We ran r2SCAN on quartz (SiO2) [P3221] and found that its clamped-ion permittivity ε_∞ computed with the r2SCAN functional is 2.38. In the lab, it shows an electronic permittivity of 2.4 (α-quartz).
We ran r2SCAN+rVV10 on Pm-3m CuAu3(111) on I4122 CdAs2(110) (remark: this method failed a lab check: work of separation) and found that its work of separation is 1.13 J/m².
We ran r2SCAN+rVV10 on NaI(100) (Fm-3m)/InSb(110) (F-43m) and found that its work of separation is 0.255 J/m², its d_min (film–substrate) is 3.19 angstrom and its interface dipole Δ is -0.569 eV.
When a WSe2/PtSe2 heterobilayer is calculated with r2SCAN+rVV10 with HSE06 band edges (remark: this method failed a lab check: barrier for holes), the valence-band offset (PtSe2 minus WSe2) is -0.544 eV.
We ran r2SCAN+rVV10 on Hf3Al3C5(0001) (P63/mmc)/CaS(100) (Fm-3m), coincidence cell 2 (remark: this method failed a lab check: work of separation) and found that its work of separation is 0.868 J/m².
When MgO(100) (Fm-3m)/C(110) (Fd-3m), coincidence cell 4 is calculated with r2SCAN+rVV10, the d_min (film–substrate) is 2.74 angstrom.
When orthorhombic HfNF [Imma] is calculated with r2SCAN, the net magnetization is 0.00 μB per atom.
When eta-Ti3N2 (partner: GaN(10-10), face: (0 1 8)) is calculated with r2SCAN+rVV10, the work of adhesion to the GaN(10−10) surface from r2SCAN with the rVV10 van der Waals correction is 2.55 J/m².
When BiVO4(010) (C2/c)/Zr3GeO8(001) (I-42m) is calculated with r2SCAN+rVV10, the work of separation is 2.06 J/m², the d_min (film–substrate) is 2.22 angstrom and the interface dipole Δ is 0.0996 eV.
We ran r2SCAN+rVV10 on monoclinic SrAlGeN3 [P21] (partner: Ag(111), face: (2 0 -1)) and found that its adhesion energy per unit area on Ag(111) calculated with r2SCAN+rVV10 is 1.24 J/m², its r2SCAN+rVV10 wetting ratio with Ag(111) is 0.53 and its γ_int with Ag(111) (r²SCAN+rVV10) is 1.71 J/m².
We ran HSE06+SOC on the In0.1875Al0.0625Ga0.75N/AlN interface on a (0001) Al0.3125Ga0.6875N substrate (remark: this method failed a lab check: barrier for holes) and found that its valence-band offset (In0.1875Al0.0625Ga0.75N minus AlN) is 0.770 eV.
We ran r2SCAN with HSE06 band edges on the PdCoO2/Ge(110) interface (remark: this method failed a lab check: a barrier's change between two nitrides or other such compounds on Si or Ge) and found that its electron barrier height is 0.394 eV and its hole barrier height is 0.259 eV.
We ran r2SCAN+rVV10 with HSE06 band edges on the CaO(100) (Fm-3m)/LaN(100) (Fm-3m) heterojunction and found that its valence-band offset (CaO minus LaN) is -2.25 eV and its conduction-band offset (CaO minus LaN) is 2.42 eV.
We ran r2SCAN+rVV10 on Fm-3m Co(110) on R-3m CuAlO2(01-12) and found that its d_min (film–substrate) is 2.04 angstrom and its interface dipole Δ is 0.605 eV.
When orthorhombic LuB3 [Pbam] is calculated with r2SCAN, the computed E_g is 0.00 eV.
We ran r2SCAN+rVV10 on monolayer WSe2 in contact with TaC(100) and found that its W_ad (unrelaxed) is 0.574 J/m², its interlayer distance is 3.16 angstrom, its contact work function is 3.63 eV and its vacuum level change (sheet-covered minus bare surface) is 0.205 eV.